Simulation summary

When orthorhombic CuPtBa₂ (No. 38) is calculated with r2SCAN meta-GGA, the density of states within about 0.2 eV of the Fermi energy is 0.627 states/eV per atom, the average Fermi velocity is 4.331 10⁵ m/s, the Voigt–Reuss–Hill shear modulus is 14.60 GPa, the E_VRH is 37.68 GPa, the energy relative to the R3m phase is 27.06 meV per atom and the Poisson's ratio (Voigt–Reuss–Hill average) is 0.291. When rhombohedral Al₅N₂PAs₂ (No. 160) is calculated with r2SCAN meta-GGA, the density of states within about 0.2 eV of the Fermi energy is 0.036 states/eV per atom. When TaNiGa (Cmcm) is calculated with DFT-LDA, the density of states within about 0.2 eV of the Fermi energy is 0.440 states/eV per atom. We ran LDA+SOC on tetragonal ZnPt₆Mn (No. 123) and found that its density of states within about 0.2 eV of the Fermi energy is 0.857 states/eV per atom, its largest atomic spin magnetic moment is 3.457 μB and its largest absolute orbital contribution to an atom's magnetic moment is 0.032 μB.